Computed values

Sc2SnTe (I41/amd, tetragonal); r2SCAN+rVV10; average QTAIM charge of Sc: 1.53 e; average QTAIM charge of Sn: -1.69 e; average QTAIM charge of Te: -1.38 e
BaPd2As2 (P21/m, monoclinic); DFT-r2SCAN; 450 nm reflectance: 23 %; 550 nm reflectance: 47 %; 633 nm reflectance: 55 %; 650 nm reflectance: 57 %
Ba2PO3N (Pnma, orthorhombic); DFT-r2SCAN; P–N nearest-neighbor distance: 1.58 Å; P–O nearest-neighbor distance: 1.58 Å; Ba–O nearest-neighbor distance: 2.71 Å
SrMg6In2 (P4/mmm); DFT-r2SCAN (remark: metallic, and in good metals electrons carry most of the heat); bulk-to-shear modulus ratio: 1.79; longitudinal wave speed cL: 4.51 km s⁻¹; shear sound velocity: 2.55 km s⁻¹; mean sound velocity vm: 2.84 km s⁻¹; Debye temperature: 286 K; κph,min: 0.61 W/(m K)
AgVOF4 (P21/c, monoclinic); DFT-r2SCAN; electron occupation of the 4d subshell per silver atom: 9.9; silver 4d band centre (filled states only, valence band top at zero): -0.66 eV; electron occupation of the 3d subshell per vanadium atom: 2.7; vanadium 3d band centre (filled states only, valence band top at zero): -4.79 eV; electron occupation of the 2p subshell per oxygen atom: 4.5; oxygen 2p band centre (filled states only, valence band top at zero): -3.38 eV
Ti3PS3 (I4132, cubic); DFT-r2SCAN; Bader volume averaged over Ti sites: 9.3 Å3; Bader volume averaged over P sites: 20.6 Å3; Bader volume averaged over S sites: 23.7 Å3
Zr2PtAl2 (P4/mbm, tetragonal); DFT-r2SCAN; Al quadrupolar coupling magnitude: 3.74 MHz; highest NQR transition frequency for Al: 1.12 MHz
Sc2Pt2Zn15 (R-3m); DFT-r2SCAN; Drude plasma energy ħΩ_p: 4.25 eV; rms band velocity at the Fermi level: 5.31 ×10⁵ m/s; resistivity–mean free path product (ρλ): 15.6 ×10⁻¹⁶ Ω m²; minimum unscreened plasma frequency: 3.89 eV; ħω_p (max): 4.89 eV; resistivity scaling figure of merit ρλ for the best axis: 12.0 ×10⁻¹⁶ Ω m²
Mn3Nb6O11 (P-3m1, trigonal); GW (G0W0 from r2SCAN); computed smallest direct gap: 1.53 eV; computed band gap including spin-orbit coupling: 1.13 eV; Z_VBM: 0.75; Z_CBM: 0.75
Rb3Ce2SnS6 (C2/m); r2SCAN+rVV10; Bader volume averaged over Rb sites: 27.9 Å3; Bader volume averaged over Ce sites: 19.6 Å3; Bader volume averaged over Sn sites: 23.4 Å3; Bader volume averaged over S sites: 33.1 Å3
Ag3Ga2 (Pnma, orthorhombic); DFT-r2SCAN; electron occupation of the 4d subshell per silver atom: 9.8; mean energy of the filled silver 4d states measured from the Fermi level: -5.17 eV; electron occupation of the 4s subshell per gallium atom: 1.4; mean energy of the filled gallium 4s states measured from the Fermi level: -6.15 eV; electron occupation of the 4p subshell per gallium atom: 2.3; mean energy of the filled gallium 4p states measured from the Fermi level: -3.51 eV
Ti5Ta2Nb (Fmm2); DFT-r2SCAN; imaginary part of the interband dielectric function at 3 eV: 19; imaginary part of the interband dielectric function at 5 eV: 9.8